First-principles data

Calculations on Zn replacing Al in Hf2CuAl3 [#166] (1 in 12) with PET-MAD-S 1.6 (machine-learned potential) yield an energy of substitution of 0.48 eV.
Calculations on As replacing Ge in Sn5Ge3 [#215] (1 in 12) with DFT (r2SCAN) (remark: doubtful) yield an energy of substitution of 0.11 eV.